First-principles data

## BaMgBiTaO6 (space group #216)
r2SCAN results
remark: doubtful
hole mass (harmonic mean over directions): 1.538 m_e

## FePt6Au (space group #123)
SCAN results
largest spin moment on one atom: 3.502 μB